At the GGA-PBEsol level, Lu substituting for Sc in Sc3C2 (R-3c) (1 in 18) shows a N(E) within ~0.4 eV of E_F of 0.650 states/eV per atom.
At the optB88-vdW level, a neutral Cd interstitial (Cd_i) in CdO (Pmmn, No. 59) (periodic cell with 24 atoms) shows a calculated E_gap (HOMO-LUMO) of 0.000 eV.
According to GGA-PBEsol, an AuCu2Sn3(11-20) slab (R-3, No. 148) (3.6 Å slab) has a vacuum work function of 4.38 eV.
According to GGA-PBEsol, HfLi4Hg (C2/m, No. 12) has an average volume per atom of 18.1 Å³/atom.
According to r²SCAN, a neutral H interstitial (H_i) in PtSeTe (C2/m, No. 12) (periodic cell with 36 atoms) has a N(E) within ~0.4 eV of E_F of 0.322 states/eV per atom.
At the HSE level, a Pd5Zn2Al(100) slab (I4/mmm, No. 139) (6.0 Å slab) shows a calculated energy gap of 0.00 eV.
According to r2SCAN+D3(BJ)-ATM, Sr2Rh3Pt (R-3m, No. 166) has a N(E) within ~0.4 eV of E_F of 0.815 states/eV per atom.
According to MS1, a Hg2ZnSeTe2(010) slab (Cm, No. 8) (8.8 Å slab) has a valence band maximum below the vacuum level of 5.23 eV.
According to HSE, the (100) surface of Ti5Pd (Cmmm) (4.4 Å film) has a vacuum work function of 4.06 eV.
According to HSE, a neutral H interstitial in Zr5Ti3N8 (P2/m) (32-atom cell, from the pure elements) (remark: doubtful: it includes the strain energy of another functional's geometry) has a defect formation enthalpy ΔH_f of 1.58 eV.
At the r2SCAN+rVV10 level, a TaMoNiAl(110) slab (F-43m, No. 216) (8.7 Å slab) shows a vacuum work function of 4.53 eV.
According to r2SCAN+SOC, a ZrPS(100) slab (P4/nmm, No. 129) (8.9 Å slab) has a calculated energy gap of 0.00 eV.
According to r²SCAN, Co substituting for Ge in Cr3Ge (Pm-3n) (1 in 8) has a lattice parameter a of 4.535 Å, a mean dopant–neighbour distance over the 12 closest atoms of 2.499 Å and a ΔV_atom/V_atom of -0.756 %.
According to PBEsol+DMFT, a sheet of Ti2CF2 (P-3m1) (1 layer) has a largest local d moment surviving at long times in the paramagnet of 0.120 Bohr magnetons, a largest unscreened (instantaneous) d-shell local moment of 1.474 Bohr magnetons and an effective mass enhancement of 1.201.
According to r²SCAN, a Mg2In3(0001) slab (R-3m, No. 166) (12.2 Å slab) has an E_surf of 0.57 J m⁻².
According to r2SCAN+SOC, a BaIr(11-20) slab (P63/mmc, No. 194) (7.9 Å slab) (remark: doubtful: it includes the strain energy of another functional's geometry) has an E_surf of 0.86 J m⁻².
According to r²SCAN, a neutral vacancy on the vanadium sublattice (v_V) in Ti3VN4 (Cmmm, No. 65) (periodic cell with 32 atoms) has an average outward displacement of the defect's nearest neighbors of 0.070 Å and a maximum host-atom displacement Δr_max of 0.121 Å.
According to r²SCAN, a Nb3CrAl2C2(11-20) slab (P3m1, No. 156) (6.1 Å slab) (remark: doubtful) has an E_surf of 2.49 J m⁻².
According to HSE06+D3(BJ), Zr3TiSe8 (P-3m1, No. 164) has a calculated energy gap of 0.67 eV.
According to r2SCAN+D3(BJ)-ATM, a neutral vacancy on the Al sublattice (V_Al) (site 2 of 2) in Sr3Al2Hf3O12 (R3, No. 146) (periodic cell with 40 atoms) has a net spin magnetic moment per cell of 3 Bohr magnetons and a largest on-site spin moment of 0.610 Bohr magnetons.
According to r2SCAN+rVV10, a sheet of PbAt2 (P63mc) (2 layers) has an effective mass of electrons of 0.19 m_e.
According to HISS, a Ba2CaBiO6(11-20) slab (R-3, No. 148) (9.2 Å slab) has a vacuum work function of 6.90 eV.
At the GGA-PBEsol level, substitutional Pt on the Zr site (Pt_Zr) in a sheet of HfZrSnSe6 (substituted fraction x = 1/4) shows a substitution energy of 2.82 eV.
At the r2SCAN+rVV10 level, a (11-20) slab of heterogenite (HCoO2) (R-3m, No. 166) (11.4 Å slab) shows an E_surf of 2.02 J m⁻².